At the HSE06 hybrid DFT level, Ti2Ni2Si [No. 71] shows a density of states within about 0.2 eV of the Fermi level of 0.513 states/eV per atom.
At the optB88-vdW level, TiPt2S3Se3 [No. 156] (-4.5% biaxial strain in the (0001) plane) shows a density of states within about 0.2 eV of the Fermi level of 0.110 states/eV per atom, an energy relative to the unstrained cell of 43.37 meV/atom and a mean in-plane stress, positive in tension of -7.419 GPa.
At the HISS level, Pt2Au [No. 139] shows a density of states within about 0.2 eV of the Fermi level of 0.740 states/eV per atom and a mean Fermi velocity of 5.666 10⁵ m/s.
According to r2SCAN meta-GGA, Al3Si [No. 221] (remark: doubtful) has a density of states within about 0.2 eV of the Fermi level of 0.409 states/eV per atom and a mean Fermi velocity of 10.39 10⁵ m/s.
According to rMS-RPBEl, Sn3Si2 [Imm2] (-0.5% uniaxial strain along [010]) has a density of states within about 0.2 eV of the Fermi level of 0.035 states/eV per atom.
At the HSE06 hybrid DFT level, NbZnIn2 [No. 123] shows a density of states within about 0.2 eV of the Fermi level of 0.457 states/eV per atom, a mean Fermi velocity of 5.546 10⁵ m/s, a shear modulus (Hill average) of 50.18 GPa, a Young's modulus (Hill average) of 130.3 GPa, an elastic constant C11 of 158.3 GPa and an elastic constant C12 of 75.75 GPa.
At the HSE06 hybrid DFT level, TaNbN2 [No. 51] shows a density of states within about 0.2 eV of the Fermi level of 0.122 states/eV per atom.
At the LAK level, ZrNiGe [No. 189] shows a density of states within about 0.2 eV of the Fermi level of 0.470 states/eV per atom.
According to DFT-LDA, MoCu2 [No. 166] has a density of states within about 0.2 eV of the Fermi level of 0.646 states/eV per atom and a mean Fermi velocity of 5.834 10⁵ m/s.
At the WC level, VRuCoSi3 [R3m] (at 6 GPa) shows a density of states within about 0.2 eV of the Fermi level of 0.663 states/eV per atom.
According to r2SCAN meta-GGA, Ba2CuO4 [I4/mmm] (on the lattice of Ba2AgO4) has a density of states within about 0.2 eV of the Fermi level of 0.685 states/eV per atom.
At the DFT-LDA level, SrYZn2Si2 [No. 164] shows a density of states within about 0.2 eV of the Fermi level of 0.482 states/eV per atom.
At the DFT (PBEsol) level, In2NAs [No. 115] (-0.8% biaxial strain in the (001) plane) shows a density of states within about 0.2 eV of the Fermi level of 0.223 states/eV per atom, a mean Fermi velocity of 3.071 10⁵ m/s, an energy relative to the unstrained cell of 0.788 meV/atom and a mean in-plane stress, positive in tension of -0.705 GPa.
At the BEEF-vdW level, SnSeTe [No. 164] (on the lattice of TiSeTe) shows a density of states within about 0.2 eV of the Fermi level of 0.443 states/eV per atom.
At the r2SCAN+D3(BJ) level, 1T-ZrTe2 [No. 164] (+3% uniaxial strain along [11-20], other dimensions held) shows a density of states within about 0.2 eV of the Fermi level of 0.180 states/eV per atom, a mean Fermi velocity of 3.464 10⁵ m/s, an energy relative to the unstrained cell of 6.285 meV/atom and a uniaxial stress, positive in tension of 2.146 GPa.
According to optB88-vdW, VCu [P21/m] has a density of states within about 0.2 eV of the Fermi level of 0.911 states/eV per atom.